{"formula": "DyTaN2", "sg": "Pnma", "case": "(010) surface", "xc": "r2SCAN", "surface energy [J/m²]": 2.18}
{"formula": "Sc₃SnN₂ (scandium tin nitride)", "sg": "P6₃/mmc", "case": "(0001) slab", "xc": "r2SCAN+rVV10", "surface energy [J/m²]": 2.18}
{"formula": "Sc₇Cu₂Te₂ (scandium copper telluride)", "sg": "Imm2", "xc": "r2SCAN", "density [g/cm³]": 4.76, "energy above competing phases [meV/atom]": 18, "cohesive energy [eV/atom]": 4.28, "states at Fermi level [per eV per atom]": 0.76}
{"formula": "Sc5SiS4", "sg": "I4/m", "xc": "r2SCAN+rVV10", "remark": "93% if the elements aren't told apart", "share of the equilibrium shape on its main form of face [%]": 59}
{"formula": "intermetallic HfAu", "sg": "P4/nmm", "xc": "r2SCAN", "bulk modulus [GPa]": 153}
{"formula": "intermetallic Sr₃Au₄Al₄", "sg": "I4̄3m", "xc": "r2SCAN", "formation energy [eV per atom]": -0.69}
{"formula": "CaCu2Ga2", "sg": "I4/mmm", "case": "(103) surface", "xc": "the study of adsorption in HSE06 (starting from r2SCAN's structures)", "adsorption energy of S by HSE06 [eV]": -1.639}
{"formula": "CuGeAsTe", "sg": "R3m", "case": "Neᵢ center", "xc": "r2SCAN+rVV10", "binding energy of one added Ne atom [eV]": -1.25, "volume that one added Ne atom takes up [Å³]": 11.4, "change of the cell's net moment with one Ne atom added [μB]": 0.00}